Calculated properties

CaCu2Sb2 in P4/nmm / r²SCAN / electrons per atom (filled shells, Cu 3d) 9.8 / band centre from the Fermi level (filled shells, Cu 3d) -3.31 eV / electrons per atom (filled shells, Sb 5s) 1.7 / band centre from the Fermi level (filled shells, Sb 5s) -9.76 eV / electrons per atom (filled shells, Sb 5p) 4.1 / band centre from the Fermi level (filled shells, Sb 5p) -3.44 eV
BaRh12P6 in R-3m / r²SCAN / electrons per atom (filled shells, Ba 5p) 6.0 / band centre from the Fermi level (filled shells, Ba 5p) -13.77 eV / electrons per atom (filled shells, Rh 4d) 8.2 / band centre from the Fermi level (filled shells, Rh 4d) -3.06 eV / electrons per atom (filled shells, P 3p) 3.4 / band centre from the Fermi level (filled shells, P 3p) -5.80 eV
Be2MnCl6 in C2/c / r2SCAN+U / electrons per atom (filled shells, Mn 3d) 5.2 / band centre from the valence band top (filled shells, Mn 3d) -2.35 eV / electrons per atom (filled shells, Cl 3p) 5.4 / band centre from the valence band top (filled shells, Cl 3p) -1.90 eV
Hf4IrBi2 in I4/mcm / r²SCAN / electrons per atom (filled shells, Bi 6p) 3.6 / band centre from the Fermi level (filled shells, Bi 6p) -3.18 eV
Mg2Ir3PtSn4 in P-4m2 / r²SCAN / electrons per atom (filled shells, Pt 5d) 9.1 / band centre from the Fermi level (filled shells, Pt 5d) -3.73 eV / electrons per atom (filled shells, Ir 5d) 8.3 / band centre from the Fermi level (filled shells, Ir 5d) -2.85 eV / electrons per atom (filled shells, Sn 5s) 1.4 / band centre from the Fermi level (filled shells, Sn 5s) -8.41 eV
La2PdPt in R-3m / r²SCAN / electrons per atom (filled shells, La 5d) 2.0 / band centre from the Fermi level (filled shells, La 5d) -2.60 eV / electrons per atom (filled shells, La 4f) 0.2 / band centre from the Fermi level (filled shells, La 4f) -2.47 eV / electrons per atom (filled shells, Pd 4d) 9.3 / band centre from the Fermi level (filled shells, Pd 4d) -3.35 eV
CsGdSiS4 in P212121 / r2SCAN+rVV10 / electrons per atom (filled shells, Cs 5p) 6.0 / band centre from the valence band top (filled shells, Cs 5p) -7.31 eV / electrons per atom (filled shells, Gd 5d) 1.7 / electrons per atom (filled shells, Gd 4f) 7.1 / band centre from the valence band top (filled shells, Gd 4f) -4.05 eV / electrons per atom (filled shells, Si 3p) 2.2
GdScSb in P4/nmm / r2SCAN+rVV10 / electrons per atom (filled shells, Sb 5s) 1.5 / band centre from the Fermi level (filled shells, Sb 5s) -9.99 eV / electrons per atom (filled shells, Sb 5p) 3.8 / band centre from the Fermi level (filled shells, Sb 5p) -3.25 eV
La3YMg in C2/m / r²SCAN / electrons per atom (filled shells, La 5d) 2.5 / band centre from the Fermi level (filled shells, La 5d) -0.96 eV / electrons per atom (filled shells, La 4f) 0.1 / band centre from the Fermi level (filled shells, La 4f) -0.62 eV / electrons per atom (filled shells, Y 4d) 2.0 / band centre from the Fermi level (filled shells, Y 4d) -0.90 eV
Ba2PdPtGa6 in R-3m / r²SCAN / electrons per atom (filled shells, Ba 5p) 5.9 / band centre from the Fermi level (filled shells, Ba 5p) -14.06 eV / electrons per atom (filled shells, Pd 4d) 9.2 / band centre from the Fermi level (filled shells, Pd 4d) -4.25 eV / electrons per atom (filled shells, Pt 5d) 9.0 / band centre from the Fermi level (filled shells, Pt 5d) -3.74 eV
NiInGa4 in P21/m / r²SCAN / electrons per atom (filled shells, Ni 3d) 8.9 / band centre from the Fermi level (filled shells, Ni 3d) -2.35 eV / electrons per atom (filled shells, In 5s) 1.1 / band centre from the Fermi level (filled shells, In 5s) -5.10 eV / electrons per atom (filled shells, In 5p) 1.7 / band centre from the Fermi level (filled shells, In 5p) -4.36 eV
CuFeF5 in P-1 / r2SCAN+U / electrons per atom (filled shells, Cu 3d) 9.1 / band centre from the valence band top (filled shells, Cu 3d) -2.13 eV / electrons per atom (filled shells, Fe 3d) 5.5 / band centre from the valence band top (filled shells, Fe 3d) -4.97 eV / electrons per atom (filled shells, F 2p) 5.7 / band centre from the valence band top (filled shells, F 2p) -2.27 eV
Ba6AgAu in R-3 / r²SCAN / electrons per atom (filled shells, Ba 5p) 6.0 / band centre from the Fermi level (filled shells, Ba 5p) -14.74 eV / electrons per atom (filled shells, Ag 4d) 9.9 / band centre from the Fermi level (filled shells, Ag 4d) -5.20 eV / electrons per atom (filled shells, Au 5d) 9.8 / band centre from the Fermi level (filled shells, Au 5d) -4.92 eV
SmRu2 in P63/mmc / r²SCAN / electrons per atom (filled shells, Sm 5d) 2.2 / band centre from the Fermi level (filled shells, Sm 5d) -2.34 eV / electrons per atom (filled shells, Ru 4d) 7.2 / band centre from the Fermi level (filled shells, Ru 4d) -2.38 eV
Ag3Ga11 in Cm / r²SCAN / electrons per atom (filled shells, Ag 4d) 9.7 / band centre from the Fermi level (filled shells, Ag 4d) -5.42 eV / electrons per atom (filled shells, Ga 4s) 1.2 / band centre from the Fermi level (filled shells, Ga 4s) -6.06 eV / electrons per atom (filled shells, Ga 4p) 2.0 / band centre from the Fermi level (filled shells, Ga 4p) -3.83 eV
Hf2NiB2 in Cmmm / r²SCAN / electrons per atom (filled shells, Hf 5d) 3.0 / band centre from the Fermi level (filled shells, Hf 5d) -2.82 eV / electrons per atom (filled shells, Ni 3d) 8.7 / band centre from the Fermi level (filled shells, Ni 3d) -2.30 eV / electrons per atom (filled shells, B 2p) 2.6 / band centre from the Fermi level (filled shells, B 2p) -3.91 eV